DFT results

formula	space group	system	theory	remark	result
In2Ga2AsSb3	P3m1	(11-20) surface plane, 11.0 Å thick	DFT (LDA)	-	E_vac − E_CBM 4.35 eV
NiBiTe	P3m1	(11-20) surface, 4.0 Å film	DFT-r2SCAN	-	specific surface energy 0.47 J/m2
MgCu2SiSe3Te	Cm	(010) surface plane, 8.2 Å thick	HISS	-	E_vac − E_CBM 3.53 eV
KAgInCl6	C2	(100) surface plane, 6.9 Å thick	DFT-HSE06	-	density of states N(E) averaged over approximately EF ± 0.2 eV 0.590 states/eV per atom
HfGeTe	-	thin film exposing the (100) face, about 10 Å thick, with lead in place of the outermost germanium	DFT-PBEsol	-	mean nearest-neighbor separation 2.858 angstrom; distance between the outermost atomic planes 8.553 angstrom; minimum distance d_min from a substitution site to any atom in the rest of the slab 3.008 angstrom
Cd3Zn2Se5	Cm	-	DFT-PBEsol	-	formation energy from the elements -0.60 eV/atom
TaMoO4	Cmmm	(100) surface plane, 6.9 Å thick	DFT-HSE06	-	density of states N(E) averaged over approximately EF ± 0.2 eV 0.380 states/eV per atom
Y4CoPd	C2/c	(001) surface plane, 7.6 Å thick	r2SCAN+rVV10	-	density of states N(E) averaged over approximately EF ± 0.2 eV 0.945 states/eV per atom
CsRbY2Se4	P-6m2	(11-20) surface plane, 8.4 Å thick	N12-SX	-	calculated minimum direct band gap 3.141 eV
CaIrGaAl	C2/m	(001) surface plane, 14.2 Å thick	OFR2	doubtful: it includes the strain energy of another functional's geometry	specific surface energy 1.13 J/m2
HfTiAg2	P4mm	Nb replacing Hf (NbHf), site fraction 1/8	DFT-r2SCAN	-	length of lattice vector a 3.342 angstrom; unit-cell edge length c 6.444 angstrom; average distance from the impurity site to the 14 nearest atoms 3.064 angstrom; lattice volume change on a per-atom basis -0.587 %
Ga7BAs4Sb4	P1	neutral Ga monovacancy (VGa) (site 1 of 7), 32-atom simulation cell	r2SCAN+D3(BJ)+SOC	-	calculated gap between the highest occupied and lowest unoccupied levels 0.000 eV
La3Co	Pnma	(100) surface plane, 6.9 Å thick	SOGGA	-	E_vac − EF 2.76 eV
Sc5Co4Ga	P4/mmm	(101) surface, 9.2 Å film	PBEsol+DMFT	-	highest long-lived on-site d-electron moment in the paramagnetic (PM) phase 0.748 μB; largest instantaneous d-shell moment m_inst 1.524 μB; quasiparticle mass renormalization 1.658
FeTeSe	P2/m	-	DFT (LDA)	-	density of states N(E) averaged over approximately EF ± 0.4 eV 0.491 states/eV per atom
In3AlO6	P-6m2	-	r2SCAN+rVV10	doubtful	hole effective mass (harmonic mean over directions) 4.896 m_0
Ag2SiTe3	P21/c	-	optB88-vdW	-	average electron effective mass 0.51 m_0
In2Ga6P7As	R3m	Hg substituting for Ga (site 6 of 6), 1 in 18	DFT-PBEsol	-	energy of substitution 1.62 eV
Hf2Zr3Rh3	Immm	(100) surface, 5.1 Å film	DFT-r2SCAN	doubtful: it includes the strain energy of another functional's geometry	specific surface energy 2.21 J/m2
Mn2SSe2	R-3m	-	rVV10	-	lowest optical phonon frequency at Γ (imaginary shown as negative) 61.60 cm⁻¹
Mo3MnAl2C2	Cm	-	PBEsol+DMFT	-	highest long-lived on-site d-electron moment in the paramagnetic (PM) phase 1.758 μB; largest instantaneous d-shell moment m_inst 2.498 μB
SrCo4O8	R-3m	neutral Co monovacancy (VCo) (site 2 of 2), 26-atom supercell, referenced to the pure elements	r2SCAN+rVV10	doubtful: it includes the strain energy of another functional's geometry	formation enthalpy 5.64 eV
Zr8Ni3Au	C222	Cu replacing Ni (CuNi) (site 1 of 3), site fraction 1/9	DFT-HSE06	-	density of states N(E) averaged over approximately EF ± 0.4 eV 0.838 states/eV per atom
Fr2NiH3F	Fmm2	-	DFT-PBEsol	-	average electron effective mass 0.64 m_0